First-principles data

At the PBEsol on r2SCAN geometries level, Mg on Hf's site in HfC [Fm-3m] (remark: not checked against measurements) shows a solution energy (against bulk Mg and bulk Hf) of 4.75 eV.
According to DFT-r2SCAN, the S-decorated V_O near the interface between amorphous Al2O3 and the (-201) face of β-Ga2O3 (1.1 Å from interface 1 on the amorphous Al2O3 side) (remark: one site in one model; shallow levels aren't counted; the passivant doesn't stay bonded at the defect; includes a wider rearrangement of the stack; a more oxidized form may be more stable; its depth differs with its charge) has a stable charge with the Fermi level at the VBM of β-Ga2O3 of 6 e and a stable charge with the Fermi level at the CBM of β-Ga2O3 of 0.00 e.
At the HSE06 ΔSCF on r2SCAN+rVV10 geometries level, a C atom (bonded to 3 H and C; one of 2 alike) of intact adsorbed HNEt2 on hydroxylated (-111) surface of monoclinic HfO2 with 2.3 terminal and 2.3 bridging OH groups per nm² (coverage 0.76 × 10¹⁴ cm⁻²) (remark: not checked against measurements) shows a core-level C 1s binding-energy shift (relative to C bonded to 3 H and C in gaseous HNEt2) of -0.85 eV.
According to DD-PBE0 on HSE06 geometries, a substitutional antimony impurity at the gallium site in GaP (gallium phosphide) (charge -1, spin 1/2, about C3v symmetry, nucleus: Sb with 3 P at 2.59 Å, part of the defect and with the most spin) (remark: the isotropic part lacks core polarization) has an isotropic ¹²¹Sb hyperfine coupling a of 2288 MHz and an axial ¹²¹Sb hyperfine coupling b (A∥ = a + 2b) of 241 MHz.
According to DFT-HSE06, a pair made of a substitutional sulfur impurity at the nitrogen site and a substitutional germanium impurity at the aluminum site in AlN (aluminum nitride) (charge-state-specific ground-state geometry) (remark: not checked against measurements) has a change in formation energy at a hydrostatic volume change of -1.5% (charge -1, Fermi level at the valence band top) of 437 meV, a change in formation energy at a hydrostatic volume change of +1.5% (charge -1, Fermi level at the valence band top) of -432 meV, a change in formation energy at -2% biaxial strain in the (001) plane (charge -1, Fermi level at the valence band top) of 806 meV, a change in formation energy at +2% biaxial strain in the (001) plane (charge -1, Fermi level at the valence band top) of -896 meV, a change in formation energy at -1% strain under uniaxial stress along [100] in the most favourable orientation (charge -1, Fermi level at the valence band top) of 124 meV and a change in formation energy at +1% strain under uniaxial stress along [100] in the most favourable orientation (charge -1, Fermi level at the valence band top) of -177 meV.
At the PBEsol on rescaled r2SCAN geometries level, iodine trapped by the oxygen vacancy in IrO2 (iridium oxide) [#136] (I with 4 Ir and 6 O neighbors) (remark: not checked against measurements; the small cell strains the interstitial, raising its energy) shows a binding energy of interstitial I to the vacancy (positive if they attract, without zero-point energy) of 4.61 eV and a binding energy of interstitial I to the vacancy (positive if they attract, with zero-point energy from r2SCAN) of 4.61 eV.
According to harmonic transition-state theory on r2SCAN+rVV10//rev-vdW-DF2, the reaction CHCHNH2* → CHCHNH* + H* on Al-terminated Ni2Al3(10-11) (remark: the same calculation in rev-vdW-DF2 missed its lab check on barriers) has a log10 of the forward rate constant in s⁻¹ (200 °C) of 3.2, a log10 of the forward rate constant in s⁻¹ (300 °C) of 5.1, a log10 of the forward rate constant in s⁻¹ (400 °C) of 6.4 and a log10 of the backward rate constant in s⁻¹ (300 °C, per site at unit coverages) of -1.5.
At the HISS level, a Si dangling bond (backed by two Si and one Ge, a model of the Pb1 centre) with added H near the interface of SiO2/Si0.75Ge0.25(001) strained to Si (within Si0.75Ge0.25, 1.0 Å from interface no. 1) (remark: one site in one model; a lower structure may be missing; the same calculation in HSE06 missed its lab check) shows a binding energy (positive if bound) relative to a free H atom (charge 0 before and after) of 3.39 eV, a binding energy (positive if bound) relative to a free H atom (Fermi level at the VBM of Si0.75Ge0.25) of 3.39 eV, a binding energy (positive if bound) relative to a free H atom (Fermi level at mid-gap of Si0.75Ge0.25) of 3.39 eV and a binding energy (positive if bound) relative to a free H atom (Fermi level at the CBM of Si0.75Ge0.25) of 3.33 eV.
At the dielectric-dependent range-separated hybrid r2SCAN level, Al_P in free-standing monolayer phosphorene shows a most stable charge with Fermi level in mid gap of 0.00 e, a highest stable charge of 0.00 e and a lowest stable charge of -1 e.
According to PBEsol ΔSCF on r2SCAN+rVV10 geometries, a C atom (in C2H5Zn; bonded to 3 H and C) of the adsorbed product of the step O-H* + ZnEt2 → O-ZnEt* + C2H6 on hydroxylated m-ZrO2(-111) surface with terminal OH, bridging OH and H2O coverages of 2.3, 2.3 and 2.3 nm⁻² (coverage 0.75 × 10¹⁴ cm⁻²) (remark: its lab check passed, but had no case like this; the product may have lower forms) has a core-level C 1s binding energy (from the vacuum level of the adsorbate-free surface, calibrated to one measured line) of 289.40 eV.
At the DFT-PBEsol level, antisite disorder in Al2La [Fd-3m] (long-range order parameter 0.01, where 1 is ordered and 0 random) (remark: the lattice partly rebuilt itself on relaxing; a cell changed shape, which a film might not allow; not fully relaxed) shows a typical distance from La to the nearest La of 3.44 Å, a typical distance from La to the nearest Al of 3.10 Å and a typical distance from Al to the nearest Al of 2.66 Å.
At the DFT-r2SCAN level, an O atom (bonded to 2 Ga and 1 Zn; 2.97 Å from the defect) at an O vacancy (charge 0; the missing O was bonded to 2 Ga and 2 Zn; nearest metals Ga at 1.5 Å, Zn at 1.5 Å, Ga at 1.9 Å, Zn at 2.9 Å and Ga at 3.5 Å) in amorphous gallium zinc oxide with an atomic Ga:Zn ratio of 1:2 (remark: not checked against measurements; a learned potential made the glass; with the core hole its sign may differ) shows an initial-state O 1s binding-energy shift (relative to its element's mean in the defect-free film) of -0.06 eV and an initial-state O 1s binding-energy shift (relative to the same atom without the defect) of -0.12 eV.
At the r2SCAN on r2SCAN+rVV10 geometries level, a C atom (in C4H10AlO; bonded to 3 H and C; one of 2 alike) of the adsorbed product of the step AlMe2(OiPr) → AlMe(OiPr)* + Me* on unpassivated germanium (100) in the p(2×2) tilted-dimer structure (coverage 0.78 × 10¹⁴ cm⁻²) (remark: the product may have lower forms) shows a Bader charge of C (ground state) of 0.01 e, a Bader charge of C (with the core hole, counting its charge) of -1.13 e, an adsorbate's gain of Bader electrons with the core hole (which overstates the charge transfer) of 0.18 and a range of the initial-state C 1s shifts over the like atoms (highest less lowest) of 0.30 eV.
At the r2SCAN on r2SCAN+rVV10 geometries level, a surface O atom (bonded to 2 Zn, and to Ti of the adsorbate; 1.6 Å below the adsorbate-free surface's top heavy atom) beside reacted TiCl4 (split into Cl3Ti (on F, O and Zn) and Cl (on Zn)) on fluorinated wurtzite ZnO(10-10), with 11.9 F per nm² (coverage 0.75 per nm²) (remark: the surface is metastable, as it has a lower form; other products may be lower) shows a Bader charge of O (ground state) of -1.16 e and a Bader charge of O (with the core hole, counting its charge) of -0.75 e.
At the DFT-r2SCAN level, an In atom (bonded to 6 O; 3.15 Å from the defect) at interstitial H (charge -1; as H on metal; nearest metals In at 1.8 Å, In at 1.9 Å, Zn at 3.0 Å, In at 3.2 Å and Ga at 3.2 Å) in amorphous mixed oxide of indium, gallium and zinc in the atomic proportions 3:2:1 (remark: not checked against measurements; a learned potential made the glass; usually not the lowest form at this charge; includes a lasting rearrangement of the glass; without the cell's charged background, about 0.2 eV higher per unit of positive charge; with the core hole its sign may differ) shows an initial-state In 1s binding-energy shift (relative to its element's mean in the defect-free film) of 0.00 eV and an initial-state In 1s binding-energy shift (relative to the same atom without the defect) of -0.18 eV.
At the rev-vdW-DF2 level, the reaction Si2H6* → SiH3SiH2* + H* on Si-terminated tetragonal WSi2(112) precovered with 9.6 CO per nm² (lateral cell area: 1.24 nm²) (remark: this method missed its lab check on clean surfaces' barriers; the surface itself rearranges; the layer rearranges into a lower form than its reference; an adsorbed state may be short-lived; the layer has a lower arrangement that the search missed; counts from the reactant's rearranged layer; the search may have missed a lower arrangement of the layer; may include a further rebuilding of the surface; the layer is metastable; the top lies below the separated reactants or products) shows an activation barrier from the adsorbed reactant of 0.99 eV.
According to RPBE on rescaled r2SCAN geometries, interstitial carbon diffusion in TiAlN2 [#141] (stable configuration: substitutional C on the N sublattice plus the ejected N atom) (remark: not checked against measurements) has a migration barrier for diffusion in three dimensions (without zero-point energy) of 2.30 eV and a migration barrier for diffusion in three dimensions (with zero-point energy from r2SCAN) of 2.25 eV.
According to PBEsol on r2SCAN geometries, an extra In atom in amorphous NbN (relaxed from the largest voids, mean over sites) (remark: not checked against measurements; a learned potential made the glass; an estimate, as the glass settled further at some sites; the glass settled further at some sites) has a solution energy (against bulk In) of 1.35 eV.
According to RPBE//rev-vdW-DF2, Ru(cyclo[C(CH2CH2)CHCHCHCH])(EtCp) adsorbed on Al/Ru-terminated RuAl(110) (remark: the same calculation in rev-vdW-DF2 missed its lab check; an adsorbate's ring lies on the surface, and has nearly left its metal) has a formation energy (against Ru(s), CH4(g) and H2(g)) of 16.66 eV.
At the harmonic transition-state theory on optB88-vdW//rev-vdW-DF2 level, the surface reaction NH3_ads → NH2_ads + H_ads on Ru(10-15) with 8.9 × 10¹⁴ cm⁻² of preadsorbed NH (lateral cell area: 1.35 nm²) (remark: the same calculation in rev-vdW-DF2 missed its lab check on clean surfaces' barriers) shows a log10 of the forward rate constant in s⁻¹ (200 °C) of 1.8, a log10 of the forward rate constant in s⁻¹ (300 °C) of 4.0, a log10 of the forward rate constant in s⁻¹ (400 °C) of 5.5, a log10 of the backward rate constant in s⁻¹ (300 °C, per site at unit coverages) of 0.5 and a log10 of the reaction probability per collision from the gas (300 °C, if the layer doesn't block it) of -5.8.
According to DFT-r2SCAN, a Zn atom (bonded to 4 O; 2.04 Å from the defect) at an O vacancy with one H 3.2 Å away (charge -1; as H on metal; the missing O was bonded to 4 Zn; the metals nearest to the vacant site are Zn at 1.5 Å, Zn at 1.6 Å, Zn at 2.0 Å, Zn at 2.7 Å and Zn at 3.2 Å) in amorphous In-Zn oxide (In:Zn = 1:3) (remark: such values missed their lab check; a learned potential made the glass; it may ionize in a larger cell; metals trap two of the electrons, and in HSE06 such forms are almost never as stable as charge +1; the sign means little, as η is near 1) has a quadrupole coupling C_Q of ⁶⁷Zn of 8.3 MHz and a field-gradient asymmetry η of 0.93.
According to HSE06//r2SCAN+rVV10, α-quartz SiO2(10-10) with 7.6 vicinal silanols per nm², after adsorbing 0.8 HF per nm² (A = 1.31 nm² per surface cell) has a shift of the vacuum level from the unmodified surface (against the potential deep in the slab) of 0.01 eV.
At the DFT-PBEsol level, the band of the Ge-H stretch of GeH2 bonded to Ge (the lower in wavenumber of 2 such; one mode per cell) at the reacting site after the step Ge2H6(g) → Ge2H5* + H* (at the two atoms of one dimer (bare Si and bare Ge)) on adsorbate-free Si(001)-(2x1) (A_cell = 2.4 nm²) (remark: the product may have lower forms) shows a harmonic wavenumber of 1946 cm-1.
According to r2SCAN ΔSCF on r2SCAN+rVV10 geometries, an F atom (bonded to Mo, and to Ga of the surface; F-Mo 2.10 Å, F-surface Ga 1.95 Å) of intact adsorbed MoF6 on bare GaN(10-10) (coverage 1.01 per nm²) (remark: its lab check passed, but had no case like this) has a core-level F 1s binding energy (from the vacuum level of the adsorbate-free surface, calibrated to one measured line) of 690.23 eV.
At the ωB97X-D3(BJ) level, the gas-phase ligand-exchange reaction Si(CH3)3(OCH3) + Al(CH3)3 → Si(CH3)4 + Al(CH3O)(CH3)2 shows a Si-O distance (reacting bond in the first reactant) of 1.66 Å, a Si-O Mayer bond order (reacting bond in the first reactant) of 1.12, a Hirshfeld charge on the Si in the first reactant of 0.43 e, a Al-C distance (reacting bond in the second reactant) of 1.96 Å, a Al-C Mayer bond order (reacting bond in the second reactant) of 1.05 and a Hirshfeld charge on the Al in the second reactant of 0.59 e.
At the DFT-HSE06 level, a substitutional cobalt impurity at the titanium site in tetragonal strontium titanate (charge -2, spin 3/2, about Ci symmetry, nucleus: Ti with 6 O at 1.81 to 2.05 Å, 3.86 Å from the atom with the most spin, mean of 4 alike) (remark: some of the distortion may be the host's own) shows a net spin on the atom (in its Voronoi cell) of 0.009 electrons, a net s spin on the atom (in its PAW sphere) of 0.001 electrons, a net p spin on the atom (in its PAW sphere) of 0.001 electrons and a net d spin on the atom (in its PAW sphere) of 0.010 electrons.
According to HSE06 on r2SCAN geometries, an O atom (bonded to 4 Zn at 1.93 to 1.95 Å) in amorphous In-Ga-Zn oxide (In:Ga:Zn = 1:3:6) (defect-free, quenched sample 6) (remark: such values missed their lab check; a learned potential made the glass) has a quadrupole coupling C_Q of ¹⁷O of -1.26 MHz.
At the r2SCAN ΔSCF level, a pair made of an oxygen vacancy defect and a substitutional fluorine impurity at the oxygen site in quartz-type germanium dioxide (charge +1, atom: Ge with 3 O at 1.74 to 2.04 Å and 1 Ge at 2.48 Å, part of the defect) (remark: such values missed their lab check) shows a core-level Ge 2p binding-energy shift (relative to the perfect crystal) of 0.92 eV, an initial-state part of the Ge 2p shift (relative to the perfect crystal) of 1.37 eV and a final-state (screening) part of the Ge 2p shift (relative to the perfect crystal) of -0.45 eV.
According to LAK on r2SCAN geometries, a Zn atom (neighbours O at 1.99, 2.02 and 2.04 Å; H at 1.71 Å; nearest metal Zn at 2.90 Å; 1.71 Å from the defect) at an O vacancy with one H 3.0 Å away (charge 0; as H on metal; the missing O was bonded to 2 Ga and 2 Zn; the metals nearest to the vacant site are Ga at 1.9 Å, Zn at 2.1 Å, Ga at 2.1 Å, Zn at 3.2 Å and Ga at 3.2 Å) in amorphous gallium zinc oxide with an atomic Ga:Zn ratio of 2:1 (remark: not checked against measurements; a learned potential made the glass; the isotropic part lacks core polarization; this form is never the stable one in HSE06) has an isotropic ⁶⁷Zn hyperfine coupling of 44.1 MHz, a principal ⁶⁷Zn hyperfine value (smallest in size) of 41.2 MHz, a principal ⁶⁷Zn hyperfine value (middle in size) of 42.2 MHz and a principal ⁶⁷Zn hyperfine value (largest in size) of 49.1 MHz.
At the HSE06 ΔSCF on r2SCAN+rVV10 geometries level, a C atom (in C13H17HfO; bonded to H, 2 C and Hf; one of 8 alike) of reacted Hf(MeCp)2Me(OMe) (split into C13H17HfO (on O) and CH3 (on Cu)) on clean Cu2O(111) surface (coverage 0.81 × 10¹⁴ cm⁻²) (remark: its lab check passed, but had no case like this; another termination may be more stable; the surface is metastable, as it has a lower form; includes a rearrangement of the slab; other products may be lower) shows a core-level C 1s binding energy (from the vacuum level of the adsorbate-free surface, calibrated to one measured line) of 289.91 eV.
According to HISS, an O vacancy with added S near the interface of SiO2 on the polar faces of 4H-SiC (0.7 Å into the amorphous SiO2 from interface 2, the C face, (000-1), of 4H-SiC against SiO2) (remark: one site in one model; not checked against measurements) has a binding energy (positive if bound) relative to a free S atom (charge +1 before and after) of 4.04 eV, a binding energy (positive if bound) relative to a free S atom (charge 0 before and after) of 3.49 eV, a binding energy (positive if bound) relative to a free S atom (charge -1 before and after) of 3.22 eV, a binding energy (positive if bound) relative to a free S atom (Fermi level at the VBM of 4H-SiC) of 3.77 eV, a binding energy (positive if bound) relative to a free S atom (Fermi level at mid-gap of 4H-SiC) of 3.49 eV and a binding energy (positive if bound) relative to a free S atom (Fermi level at the CBM of 4H-SiC) of 3.49 eV.
According to ωB97M-V//ωB97X-D3(BJ), the gas-phase ion-pair formation e⁻ + Cu(OH)(iPr-amd) → Cu(OH)⁻ + iPr-amd⁺ (rearranged) + e⁻ (iPr-amd: N,N'-diisopropylacetamidinato) (remark: not checked against measurements) has a thermochemical threshold energy at 0 K of 7.38 eV.